Simulation summary

Formula; Symmetry; Theory; Result
AlIn2Pt9; #123; r²SCAN; "average Bader charge of Pt -0.50 e; average Bader charge of In 1.14 e; average Bader charge of Al 2.18 e"
LaHfFe10; Pmmm; r²SCAN; "average Bader charge of La 1.28 e; average Bader charge of Hf 1.61 e; average Bader charge of Fe -0.29 e"